Calculated properties

| compound | case | method | remark | E_B of occupied level 7 (numbered from the HOMO, degenerate levels grouped) [eV] | E_B of occupied level 8 (numbered from the HOMO, degenerate levels grouped) [eV] | E_B of occupied level 9 (numbered from the HOMO, degenerate levels grouped) [eV] | E_B of occupied level 10 (numbered from the HOMO, degenerate levels grouped) [eV] | E_B of occupied level 11 (numbered from the HOMO, degenerate levels grouped) [eV] | E_B of occupied level 12 (numbered from the HOMO, degenerate levels grouped) [eV] |
|---|---|---|---|---|---|---|---|---|---|
| gaseous Ru(MeCp)(NH2) | name: amido(methylcyclopentadienyl)ruthenium | G0W0@ωB97X-D3(BJ)//ωB97X-D3(BJ) | not checked against measurements | 12.0 | 12.6 | 13.1 | 13.7 | 14.0 | 14.6 |